Relaxed structures from a DFT study of atomic O adsorbed on Al/Co-terminated CoAl(110) precovered with 13.2 O per nm²

They can include metastable forms and reference structures, such as a clean host or a free molecule. Learned potentials proposed many of the starting structures, and made any amorphous part.

A slab (Al32Co32O13), relaxed in rev-vdW-DF2 with the first 32 atoms held:
77
Lattice="9.8332 0 0 -3.2777 9.2708 0 0 0 22.5" pbc="T T F"
Al 0 0 6
Co 2.458 0 6
Al 4.917 0 6
Co 7.375 0 6
Co -0.819 2.318 6
Al 1.639 2.318 6
Co 4.097 2.318 6
Al 6.555 2.318 6
Al -1.639 4.635 6
Co 0.819 4.635 6
Al 3.278 4.635 6
Co 5.736 4.635 6
Co -2.458 6.953 6
Al 0 6.953 6
Co 2.458 6.953 6
Al 4.917 6.953 6
Co 0.819 1.159 8.007
Al 3.278 1.159 8.007
Co 5.736 1.159 8.007
Al 8.194 1.159 8.007
Al 0 3.477 8.007
Co 2.458 3.477 8.007
Al 4.917 3.477 8.007
Co 7.375 3.477 8.007
Co -0.819 5.794 8.007
Al 1.639 5.794 8.007
Co 4.097 5.794 8.007
Al 6.555 5.794 8.007
Al -1.639 8.112 8.007
Co 0.819 8.112 8.007
Al 3.278 8.112 8.007
Co 5.736 8.112 8.007
Al 9.771 0.044 9.836
Al 3.29 4.627 9.871
Al 1.631 2.331 10.018
Co 4.073 2.281 10.046
Al 6.568 2.309 10.035
Al -1.634 4.643 10.003
Co 5.763 4.671 10.046
Al 0.071 6.903 9.952
Al 4.902 6.956 10.017
Al 1.633 9.263 10.003
Co 2.434 0.038 10.093
Co -0.803 2.372 10.071
Co 0.807 4.644 10.095
Co 2.446 6.962 10.095
Co 7.331 6.963 10.093
Co 4.051 9.238 10.072
O -1.113 7.74 11.346
Co 0.546 1.018 11.777
Co 2.629 3.686 11.842
Co 3.957 5.564 11.842
Co 5.779 8.416 11.777
Co 5.734 1.097 11.889
Co 7.433 3.499 11.889
Co -0.93 5.868 11.927
Co 0.713 8.191 11.927
Al 5.029 3.397 12.203
Al 0.069 3.386 12.482
Al 3.386 8.077 12.482
Al 3.06 1.33 12.581
Al 6.321 5.942 12.581
Al 1.566 5.846 12.756
O 1.557 2.363 12.856
O 4.847 7.015 12.856
Al 8.332 1.062 13.238
O 4.552 2.017 13.183
O 6.171 4.307 13.184
O 2.961 4.86 13.236
O 0.138 4.987 13.241
O 1.899 7.478 13.241
Al -1.854 8.264 13.165
O 6.802 0.321 13.4
O 8.52 2.751 13.4
O -2.126 6.588 13.438
O -0.364 9.079 13.438
O 9.803 0.021 13.451

A slab (Al32Co32O13), relaxed in rev-vdW-DF2 with the first 32 atoms held:
77
Lattice="9.8332 0 0 -3.2777 9.2708 0 0 0 22.5" pbc="T T F"
Al 0 0 6
Co 2.458 0 6
Al 4.917 0 6
Co 7.375 0 6
Co -0.819 2.318 6
Al 1.639 2.318 6
Co 4.097 2.318 6
Al 6.555 2.318 6
Al -1.639 4.635 6
Co 0.819 4.635 6
Al 3.278 4.635 6
Co 5.736 4.635 6
Co -2.458 6.953 6
Al 0 6.953 6
Co 2.458 6.953 6
Al 4.917 6.953 6
Co 0.819 1.159 8.007
Al 3.278 1.159 8.007
Co 5.736 1.159 8.007
Al 8.194 1.159 8.007
Al 0 3.477 8.007
Co 2.458 3.477 8.007
Al 4.917 3.477 8.007
Co 7.375 3.477 8.007
Co -0.819 5.794 8.007
Al 1.639 5.794 8.007
Co 4.097 5.794 8.007
Al 6.555 5.794 8.007
Al -1.639 8.112 8.007
Co 0.819 8.112 8.007
Al 3.278 8.112 8.007
Co 5.736 8.112 8.007
Al 4.917 0.076 9.882
Al 8.123 4.609 9.883
Co 7.383 0.022 9.997
Al 1.626 2.304 10
Al 6.521 2.342 10.032
Co 8.995 2.301 9.996
Co 0.819 4.64 10.036
Co -2.424 6.947 10.041
Al 0.016 6.942 10
Co 2.454 6.951 10.034
Al 4.926 6.97 10
Co -0.803 9.241 10.04
Co 4.056 2.34 10.123
Al 3.255 4.651 10.109
Co 5.701 4.667 10.123
Al -3.272 9.266 10.063
Co -0.758 5.387 11.747
Co 1.229 8.189 11.747
Co 6.126 0.696 11.847
Co 7.945 3.263 11.846
Co 0.289 1.656 12.026
Co 2.245 3.43 11.956
Co 4.069 6.011 11.956
Co 5.092 8.445 12.026
Al -1.542 8.046 12.31
Al 3.425 1.083 12.515
Al 5.171 3.299 12.498
Al 6.676 5.684 12.516
Al 1.535 5.868 12.458
O -0.047 6.988 12.68
O 1.836 0.443 12.875
O 8.906 0.656 12.921
O 6.753 7.395 12.876
O 6.632 2.266 13.013
O 3.627 2.704 13.144
O 5.215 4.953 13.145
O 4.731 0.063 13.284
O 8.072 4.79 13.283
O 1.133 4.397 13.386
O 2.787 6.736 13.388
Al -0.409 3.719 13.842
Al 2.914 8.416 13.842
Al 7.85 1.403 14.206
O 7.054 0.069 14.964
O 8.842 2.598 14.965

A slab (Al32Co32O13), relaxed in rev-vdW-DF2 with the first 32 atoms held:
77
Lattice="9.8332 0 0 -3.2777 9.2708 0 0 0 22.5" pbc="T T F"
Al 0 0 6
Co 2.458 0 6
Al 4.917 0 6
Co 7.375 0 6
Co -0.819 2.318 6
Al 1.639 2.318 6
Co 4.097 2.318 6
Al 6.555 2.318 6
Al -1.639 4.635 6
Co 0.819 4.635 6
Al 3.278 4.635 6
Co 5.736 4.635 6
Co -2.458 6.953 6
Al 0 6.953 6
Co 2.458 6.953 6
Al 4.917 6.953 6
Co 0.819 1.159 8.007
Al 3.278 1.159 8.007
Co 5.736 1.159 8.007
Al 8.194 1.159 8.007
Al 0 3.477 8.007
Co 2.458 3.477 8.007
Al 4.917 3.477 8.007
Co 7.375 3.477 8.007
Co -0.819 5.794 8.007
Al 1.639 5.794 8.007
Co 4.097 5.794 8.007
Al 6.555 5.794 8.007
Al -1.639 8.112 8.007
Co 0.819 8.112 8.007
Al 3.278 8.112 8.007
Co 5.736 8.112 8.007
Al 1.634 2.321 9.869
Al -1.555 4.576 9.946
Al 4.859 6.994 9.877
Co 7.386 0.036 10.046
Al 6.548 2.312 9.977
Co 9.002 2.286 10.048
Al 3.282 4.643 10.012
Co 0.846 4.657 10.048
Co 2.428 6.931 10.046
Al 0.003 6.962 9.977
Al 6.55 9.265 10.012
Al 4.9 0.012 10.05
Co 4.113 2.345 10.094
Co 5.71 4.634 10.109
Co -2.466 6.978 10.109
Co -0.84 9.247 10.094
O 7.162 5.365 11.354
Co 1.051 1.321 11.844
Co 2.383 3.204 11.844
Co 5.79 1.215 11.89
Co 7.354 3.422 11.904
Co -0.775 5.832 11.904
Co 4.265 5.997 11.851
Co 5.601 7.886 11.851
Co 0.785 8.042 11.89
Al -0.009 3.483 12.183
Al 3.196 8.169 12.229
Al 8.447 0.968 12.49
Al 1.903 5.619 12.491
Al 4.841 3.503 12.707
Al -1.689 8.174 12.706
O 3.379 4.559 12.905
O -3.172 9.201 12.905
Al 3.434 1.048 13.008
O 8.609 2.599 13.126
O 0.42 4.923 13.126
O 6.986 0.29 13.176
O 1.997 2.064 13.244
Al 6.628 5.743 13.218
O 2.055 7.223 13.176
O 5.206 6.749 13.265
O 4.821 1.928 13.47
O 6.298 4.091 13.483
O -1.758 6.605 13.482
O -0.211 8.719 13.469

A slab (Al32Co32O13), relaxed in rev-vdW-DF2 with the first 32 atoms held:
77
Lattice="9.8332 0 0 -3.2777 9.2708 0 0 0 22.5" pbc="T T F"
Al 0 0 6
Co 2.458 0 6
Al 4.917 0 6
Co 7.375 0 6
Co -0.819 2.318 6
Al 1.639 2.318 6
Co 4.097 2.318 6
Al 6.555 2.318 6
Al -1.639 4.635 6
Co 0.819 4.635 6
Al 3.278 4.635 6
Co 5.736 4.635 6
Co -2.458 6.953 6
Al 0 6.953 6
Co 2.458 6.953 6
Al 4.917 6.953 6
Co 0.819 1.159 8.007
Al 3.278 1.159 8.007
Co 5.736 1.159 8.007
Al 8.194 1.159 8.007
Al 0 3.477 8.007
Co 2.458 3.477 8.007
Al 4.917 3.477 8.007
Co 7.375 3.477 8.007
Co -0.819 5.794 8.007
Al 1.639 5.794 8.007
Co 4.097 5.794 8.007
Al 6.555 5.794 8.007
Al -1.639 8.112 8.007
Co 0.819 8.112 8.007
Al 3.278 8.112 8.007
Co 5.736 8.112 8.007
Al 4.941 0.033 9.881
Al 8.2 4.589 9.877
Co 4.088 2.323 10.028
Al 6.568 2.292 9.954
Al 3.271 4.643 9.965
Co 5.73 4.621 9.969
Al 4.927 6.943 10.005
Co -2.429 6.972 10.002
Al -0.001 6.959 10.016
Al 6.551 9.258 10.01
Al 1.64 2.338 10.061
Co 9.004 2.3 10.143
Co 0.808 4.659 10.116
Co 2.453 6.965 10.074
Co 4.116 9.243 10.124
Co -0.837 9.258 10.051
Co 7.184 3.665 11.802
Co 4.261 5.628 11.843
Co -1.249 5.719 11.791
Co 0.909 8.466 11.825
Co 0.786 1.126 11.877
Co 5.561 1.181 11.902
Co 2.538 3.595 11.889
Co 5.87 7.973 11.875
Al 3.161 1.377 12.348
Al 1.467 5.922 12.385
Al -1.498 8.062 12.438
O 5.688 4.668 12.544
Al 3.373 8.1 12.523
Al 8.099 1.232 12.621
Al -0.13 3.555 12.633
O 0.001 6.967 12.736
O 3.032 6.461 13.05
O 6.629 2.224 13.122
O 2.001 9.099 13.145
O 2.039 0.333 13.232
O 1.319 4.362 13.189
O 7.096 7.019 13.199
O 4.786 8.845 13.24
O -0.282 1.945 13.289
O -1.529 4.534 13.274
O 3.754 2.701 13.358
Al 5.305 3.341 13.813
Al 6.803 5.414 13.859
O 5.979 4.414 15.006

A slab (Al32Co32O13), relaxed in rev-vdW-DF2 with the first 32 atoms held:
77
Lattice="9.8332 0 0 -3.2777 9.2708 0 0 0 22.5" pbc="T T F"
Al 0 0 6
Co 2.458 0 6
Al 4.917 0 6
Co 7.375 0 6
Co -0.819 2.318 6
Al 1.639 2.318 6
Co 4.097 2.318 6
Al 6.555 2.318 6
Al -1.639 4.635 6
Co 0.819 4.635 6
Al 3.278 4.635 6
Co 5.736 4.635 6
Co -2.458 6.953 6
Al 0 6.953 6
Co 2.458 6.953 6
Al 4.917 6.953 6
Co 0.819 1.159 8.007
Al 3.278 1.159 8.007
Co 5.736 1.159 8.007
Al 8.194 1.159 8.007
Al 0 3.477 8.007
Co 2.458 3.477 8.007
Al 4.917 3.477 8.007
Co 7.375 3.477 8.007
Co -0.819 5.794 8.007
Al 1.639 5.794 8.007
Co 4.097 5.794 8.007
Al 6.555 5.794 8.007
Al -1.639 8.112 8.007
Co 0.819 8.112 8.007
Al 3.278 8.112 8.007
Co 5.736 8.112 8.007
Al 1.604 2.313 9.871
Al 4.911 6.983 9.888
Co 2.467 0.01 10.041
Al 9.825 0.009 9.984
Al 6.543 2.305 10.016
Al 3.288 4.636 10.017
Co 5.719 4.593 10.011
Al 8.19 4.636 10
Co 0.858 4.66 10.041
Co -2.432 6.96 9.966
Al 0.018 6.973 9.974
Co 4.102 2.326 10.087
Co 8.978 2.298 10.057
Co 2.473 6.947 10.101
Al 1.624 9.266 10.083
Co 4.101 9.262 10.119
Co 2.309 3.175 11.838
Co 4.588 5.791 11.797
Co -0.916 5.938 11.832
Co 6.009 7.813 11.791
Co 5.798 1.152 11.913
Co 0.988 1.276 11.875
Co 7.262 3.561 11.872
Co 0.768 8.019 11.925
Al -0.128 3.538 12.163
Al 1.865 5.596 12.398
Al 8.439 1.031 12.597
Al 4.81 3.447 12.552
O -2.348 6.841 12.591
Al 3.504 7.973 12.582
O 3.353 4.562 12.798
Al 3.496 0.891 13.017
O 0.309 5.022 13.042
O 0.07 0.025 13.093
O 2.039 7.185 13.131
O 6.969 0.315 13.226
O 2.078 1.952 13.176
O 8.502 2.704 13.161
O 6.085 4.505 13.218
O 4.86 6.981 13.283
O 4.81 1.943 13.455
O -0.315 8.618 13.609
Al 6.344 6.107 13.89
Al -1.973 8.152 13.87
O 7.131 7.107 15.056

A slab (Al32Co32O13), relaxed in rev-vdW-DF2 with the first 32 atoms held:
77
Lattice="9.8332 0 0 -3.2777 9.2708 0 0 0 22.5" pbc="T T F"
Al 0 0 6
Co 2.458 0 6
Al 4.917 0 6
Co 7.375 0 6
Co -0.819 2.318 6
Al 1.639 2.318 6
Co 4.097 2.318 6
Al 6.555 2.318 6
Al -1.639 4.635 6
Co 0.819 4.635 6
Al 3.278 4.635 6
Co 5.736 4.635 6
Co -2.458 6.953 6
Al 0 6.953 6
Co 2.458 6.953 6
Al 4.917 6.953 6
Co 0.819 1.159 8.007
Al 3.278 1.159 8.007
Co 5.736 1.159 8.007
Al 8.194 1.159 8.007
Al 0 3.477 8.007
Co 2.458 3.477 8.007
Al 4.917 3.477 8.007
Co 7.375 3.477 8.007
Co -0.819 5.794 8.007
Al 1.639 5.794 8.007
Co 4.097 5.794 8.007
Al 6.555 5.794 8.007
Al -1.639 8.112 8.007
Co 0.819 8.112 8.007
Al 3.278 8.112 8.007
Co 5.736 8.112 8.007
Al 4.94 0.034 9.882
Al 8.148 4.625 9.879
Al 1.626 2.324 10.005
Al 6.527 2.321 9.954
Co 9.002 2.307 9.968
Al 3.267 4.627 10.01
Co 0.827 4.67 10.002
Al 0.004 6.955 10.017
Al -3.268 9.266 9.963
Co 4.106 9.266 10.028
Co 2.471 0 10.075
Co 4.064 2.327 10.124
Co 5.722 4.622 10.143
Co -2.434 6.949 10.116
Co 2.45 6.933 10.052
Al 4.934 6.961 10.06
Co 0.605 1.258 11.84
Co 7.616 3.356 11.804
Co -0.743 5.362 11.792
Co 1.123 8.315 11.826
Co 5.815 1.002 11.903
Co 2.279 3.559 11.875
Co 4.076 5.754 11.876
Co 5.82 8.227 11.888
Al 3.522 8.076 12.347
Al 1.545 5.913 12.438
Al -1.461 7.998 12.387
Al 3.227 1.246 12.527
O -0.773 2.283 12.551
Al 5.015 3.411 12.622
Al 6.673 5.697 12.629
O 0.011 6.96 12.736
O 4.63 0.287 13.143
O 1.798 0.38 13.059
O 6.44 2.357 13.124
O 3.463 2.828 13.24
O 0.97 4.397 13.2
O 2.912 6.671 13.233
O 6.951 7.333 13.185
O 8.061 4.705 13.273
O 5.205 5.02 13.287
O 4.57 9.078 13.359
Al 7.935 1.481 13.818
Al -0.444 3.584 13.861
O 8.721 2.476 15.011

A slab (Al32Co32O13), relaxed in rev-vdW-DF2 with the first 32 atoms held:
77
Lattice="9.8332 0 0 -3.2777 9.2708 0 0 0 22.5" pbc="T T F"
Al 0 0 6
Co 2.458 0 6
Al 4.917 0 6
Co 7.375 0 6
Co -0.819 2.318 6
Al 1.639 2.318 6
Co 4.097 2.318 6
Al 6.555 2.318 6
Al -1.639 4.635 6
Co 0.819 4.635 6
Al 3.278 4.635 6
Co 5.736 4.635 6
Co -2.458 6.953 6
Al 0 6.953 6
Co 2.458 6.953 6
Al 4.917 6.953 6
Co 0.819 1.159 8.007
Al 3.278 1.159 8.007
Co 5.736 1.159 8.007
Al 8.194 1.159 8.007
Al 0 3.477 8.007
Co 2.458 3.477 8.007
Al 4.917 3.477 8.007
Co 7.375 3.477 8.007
Co -0.819 5.794 8.007
Al 1.639 5.794 8.007
Co 4.097 5.794 8.007
Al 6.555 5.794 8.007
Al -1.639 8.112 8.007
Co 0.819 8.112 8.007
Al 3.278 8.112 8.007
Co 5.736 8.112 8.007
Al 4.954 0.01 9.863
Al -1.614 4.569 9.868
Al 1.642 2.309 10.004
Co 4.092 2.343 9.974
Al 6.573 2.302 9.972
Co 5.742 4.642 10.01
Al 3.289 4.652 10.041
Co -2.457 6.979 10.034
Al -0.003 6.956 9.994
Co -0.846 9.242 10.02
Al 0 0 10.072
Co 7.375 0.001 10.142
Co -0.799 2.296 10.096
Co 0.827 4.644 10.057
Co 2.449 6.948 10.101
Al 4.91 6.941 10.063
Co -1.296 5.763 11.733
Co 5.375 1.266 11.784
Co 7.061 3.831 11.776
Co 0.735 8.539 11.756
Co 0.897 1.203 11.924
Co 2.55 3.381 11.908
Co 5.74 8.077 11.943
Co 4.196 5.686 11.981
Al 1.408 5.995 12.308
Al 7.971 1.285 12.479
Al -1.612 8.144 12.544
O 3.966 2.376 12.581
Al -0.335 3.658 12.587
O -0.109 7.01 12.702
Al 3.099 8.243 12.655
O 1.25 4.338 12.938
O 6.571 2.373 13.013
O 2.874 6.567 13.126
O -0.391 2.01 13.155
O 4.576 8.962 13.24
O 8.132 4.673 13.334
Al 6.611 5.709 13.306
O 1.673 9.176 13.313
O 2.116 0.37 13.382
O 6.902 7.397 13.473
O 5.183 4.856 13.772
Al 3.638 1.04 13.898
Al 5.109 3.117 13.872
O 4.363 2.097 15.055

A slab (Al32Co32O13), relaxed in rev-vdW-DF2 with the first 32 atoms held:
77
Lattice="9.8332 0 0 -3.2777 9.2708 0 0 0 22.5" pbc="T T F"
Al 0 0 6
Co 2.458 0 6
Al 4.917 0 6
Co 7.375 0 6
Co -0.819 2.318 6
Al 1.639 2.318 6
Co 4.097 2.318 6
Al 6.555 2.318 6
Al -1.639 4.635 6
Co 0.819 4.635 6
Al 3.278 4.635 6
Co 5.736 4.635 6
Co -2.458 6.953 6
Al 0 6.953 6
Co 2.458 6.953 6
Al 4.917 6.953 6
Co 0.819 1.159 8.007
Al 3.278 1.159 8.007
Co 5.736 1.159 8.007
Al 8.194 1.159 8.007
Al 0 3.477 8.007
Co 2.458 3.477 8.007
Al 4.917 3.477 8.007
Co 7.375 3.477 8.007
Co -0.819 5.794 8.007
Al 1.639 5.794 8.007
Co 4.097 5.794 8.007
Al 6.555 5.794 8.007
Al -1.639 8.112 8.007
Co 0.819 8.112 8.007
Al 3.278 8.112 8.007
Co 5.736 8.112 8.007
Al 8.197 4.597 9.863
Al 1.71 9.27 9.868
Co 4.092 2.31 10.011
Al 6.576 2.307 9.972
Al 3.266 4.62 10.04
Co 5.71 4.632 9.974
Co -2.44 6.988 10.02
Al -0.004 6.955 9.993
Al 4.926 6.953 10.004
Co -0.844 9.261 10.034
Al 0 0 10.072
Co -0.82 2.318 10.142
Al 1.648 2.328 10.062
Co 0.821 4.646 10.1
Co 2.452 6.943 10.057
Co 4.124 9.259 10.096
Co 0.689 8.573 11.732
Co 5.298 1.337 11.776
Co 7.153 3.781 11.784
Co -1.25 5.732 11.756
Co 0.854 1.167 11.944
Co 4.217 5.74 11.908
Co 5.721 8.025 11.924
Co 2.593 3.42 11.98
Al 1.372 5.945 12.306
Al 8.002 1.328 12.478
Al -1.66 8.076 12.545
O 5.636 4.741 12.582
Al 2.995 8.368 12.583
Al -0.183 3.603 12.655
O -0.091 7.038 12.701
O 2.882 6.647 12.937
O 6.509 2.285 13.013
O 1.322 4.373 13.126
O -0.369 1.97 13.24
O 4.529 8.97 13.154
O 4.86 0.048 13.332
Al 3.376 1.137 13.303
O -1.538 4.636 13.313
O 6.912 7.153 13.383
O 1.883 0.299 13.474
O 3.706 2.766 13.774
Al 5.32 3.416 13.873
Al 6.788 5.495 13.897
O 6.034 4.459 15.055

A slab (Al32Co32O13), relaxed in rev-vdW-DF2 with the first 32 atoms held:
77
Lattice="9.8332 0 0 -3.2777 9.2708 0 0 0 22.5" pbc="T T F"
Al 0 0 6
Co 2.458 0 6
Al 4.917 0 6
Co 7.375 0 6
Co -0.819 2.318 6
Al 1.639 2.318 6
Co 4.097 2.318 6
Al 6.555 2.318 6
Al -1.639 4.635 6
Co 0.819 4.635 6
Al 3.278 4.635 6
Co 5.736 4.635 6
Co -2.458 6.953 6
Al 0 6.953 6
Co 2.458 6.953 6
Al 4.917 6.953 6
Co 0.819 1.159 8.007
Al 3.278 1.159 8.007
Co 5.736 1.159 8.007
Al 8.194 1.159 8.007
Al 0 3.477 8.007
Co 2.458 3.477 8.007
Al 4.917 3.477 8.007
Co 7.375 3.477 8.007
Co -0.819 5.794 8.007
Al 1.639 5.794 8.007
Co 4.097 5.794 8.007
Al 6.555 5.794 8.007
Al -1.639 8.112 8.007
Co 0.819 8.112 8.007
Al 3.278 8.112 8.007
Co 5.736 8.112 8.007
Al 3.261 4.647 9.835
Al 9.779 0.038 9.872
Al 0.098 6.884 9.948
Al 1.629 2.318 10.015
Al 6.532 2.334 10.042
Al -1.636 4.631 10.005
Al 4.913 6.962 10.015
Al 1.644 9.27 10.005
Co 2.454 0.017 10.104
Co 4.066 2.278 10.066
Co -0.814 2.356 10.051
Co 0.804 4.617 10.079
Co 5.763 4.678 10.066
Co 2.47 6.974 10.079
Co 7.357 6.952 10.104
Co 4.063 9.253 10.051
O -1.003 7.662 11.358
Co 0.653 0.945 11.842
Co 2.788 3.578 11.759
Co 4.111 5.45 11.759
Co 5.882 8.34 11.842
Co 5.66 1.156 11.907
Co 7.352 3.549 11.907
Co -0.791 5.753 11.931
Co 0.868 8.099 11.931
Al 8.083 1.237 12.235
Al 0.218 3.31 12.434
Al 3.507 7.962 12.434
Al 3.213 1.234 12.633
Al 6.463 5.83 12.633
O 1.721 2.28 12.843
O 4.98 6.888 12.844
Al 1.888 5.618 12.854
O 6.922 0.295 13.16
O 8.584 2.646 13.16
O 0.357 4.887 13.227
O 2.067 7.305 13.227
Al -1.583 8.072 13.201
Al 4.753 3.592 13.327
O -3.005 9.078 13.265
O 4.614 1.899 13.474
O 6.303 4.287 13.475
O 3.289 4.627 13.465
O -1.931 6.417 13.46
O -0.139 8.953 13.46

A slab (Al32Co32O13), relaxed in rev-vdW-DF2 with the first 32 atoms held:
77
Lattice="9.8332 0 0 -3.2777 9.2708 0 0 0 22.5" pbc="T T F"
Al 0 0 6
Co 2.458 0 6
Al 4.917 0 6
Co 7.375 0 6
Co -0.819 2.318 6
Al 1.639 2.318 6
Co 4.097 2.318 6
Al 6.555 2.318 6
Al -1.639 4.635 6
Co 0.819 4.635 6
Al 3.278 4.635 6
Co 5.736 4.635 6
Co -2.458 6.953 6
Al 0 6.953 6
Co 2.458 6.953 6
Al 4.917 6.953 6
Co 0.819 1.159 8.007
Al 3.278 1.159 8.007
Co 5.736 1.159 8.007
Al 8.194 1.159 8.007
Al 0 3.477 8.007
Co 2.458 3.477 8.007
Al 4.917 3.477 8.007
Co 7.375 3.477 8.007
Co -0.819 5.794 8.007
Al 1.639 5.794 8.007
Co 4.097 5.794 8.007
Al 6.555 5.794 8.007
Al -1.639 8.112 8.007
Co 0.819 8.112 8.007
Al 3.278 8.112 8.007
Co 5.736 8.112 8.007
Al 3.251 4.654 9.832
Al 9.78 0.038 9.874
Al 1.621 2.315 10.007
Al 6.537 2.331 10.038
Al -1.629 4.633 10.004
Al 0.095 6.886 9.951
Al 4.913 6.971 10.007
Al 1.644 9.263 10.004
Co 2.454 0.019 10.107
Co 4.063 2.278 10.095
Co -0.815 2.356 10.051
Co 0.808 4.618 10.085
Co 5.762 4.681 10.095
Co 2.471 6.97 10.085
Co 7.356 6.951 10.107
Co 4.063 9.254 10.051
O -0.986 7.651 11.375
Co 0.656 0.948 11.849
Co 2.815 3.55 11.755
Co 4.147 5.433 11.755
Co 5.88 8.336 11.849
Co 5.652 1.154 11.905
Co 7.352 3.557 11.905
Co -0.772 5.74 11.948
Co 0.886 8.086 11.947
Al 8.078 1.241 12.222
Al 0.223 3.305 12.435
Al 3.514 7.959 12.435
Al 3.218 1.217 12.659
Al 6.481 5.831 12.659
O 1.732 2.277 12.85
O 4.986 6.878 12.85
Al 1.923 5.593 12.905
O 6.925 0.295 13.156
O 8.586 2.643 13.156
O 0.383 4.871 13.242
O 2.09 7.286 13.242
Al -1.565 8.059 13.211
O -2.985 9.064 13.263
Al 4.765 3.583 13.375
O 4.621 1.89 13.489
O 6.314 4.284 13.489
O 3.313 4.61 13.506
O -1.916 6.409 13.488
O -0.126 8.941 13.488

A slab (Al32Co32O12, net moment 2.3 μB), relaxed in rev-vdW-DF2 with the first 32 atoms held:
76
Lattice="9.8332 0 0 -3.2777 9.2708 0 0 0 22.5" pbc="T T F"
Al 0 0 6
Co 2.458 0 6
Al 4.917 0 6
Co 7.375 0 6
Co -0.819 2.318 6
Al 1.639 2.318 6
Co 4.097 2.318 6
Al 6.555 2.318 6
Al -1.639 4.635 6
Co 0.819 4.635 6
Al 3.278 4.635 6
Co 5.736 4.635 6
Co -2.458 6.953 6
Al 0 6.953 6
Co 2.458 6.953 6
Al 4.917 6.953 6
Co 0.819 1.159 8.007
Al 3.278 1.159 8.007
Co 5.736 1.159 8.007
Al 8.194 1.159 8.007
Al 0 3.477 8.007
Co 2.458 3.477 8.007
Al 4.917 3.477 8.007
Co 7.375 3.477 8.007
Co -0.819 5.794 8.007
Al 1.639 5.794 8.007
Co 4.097 5.794 8.007
Al 6.555 5.794 8.007
Al -1.639 8.112 8.007
Co 0.819 8.112 8.007
Al 3.278 8.112 8.007
Co 5.736 8.112 8.007
Al 3.261 4.651 9.827
Al 9.788 0.041 9.902
Al 4.92 0.001 10.003
Al 1.634 2.288 10.013
Al 6.524 2.333 10.025
Co -0.815 2.365 10.039
Al -1.632 4.638 9.985
Al 0.097 6.879 9.967
Al 4.914 6.975 10.019
Co 4.058 9.254 10.035
Co 4.063 2.282 10.088
Co 0.81 4.618 10.056
Co 5.748 4.678 10.077
Co 7.35 6.948 10.135
Co 2.473 6.979 10.074
Co -0.822 9.269 10.121
O -0.995 7.647 11.373
Co 2.742 3.612 11.752
Co 4.062 5.487 11.766
Co 0.526 1.026 11.918
Co 5.665 1.165 11.913
Co 7.412 3.54 11.922
Co 0.889 8.112 11.943
Co 5.829 8.358 11.878
Co -0.826 5.695 11.965
Al 8.047 1.3 12.102
Al 0.187 3.361 12.193
Al 3.477 7.989 12.491
Al 3.187 1.254 12.623
Al 6.444 5.878 12.605
O 1.696 2.312 12.821
O 4.941 6.89 12.884
Al 1.837 5.551 13.021
O 6.997 0.342 13.174
Al 4.747 3.584 13.232
Al -1.584 8.068 13.184
O 0.291 4.771 13.294
O 2.053 7.262 13.268
O -3.006 9.055 13.292
O 6.334 4.255 13.354
O 4.611 1.897 13.462
O 3.298 4.614 13.519
O -1.951 6.413 13.476
O -0.153 8.972 13.452
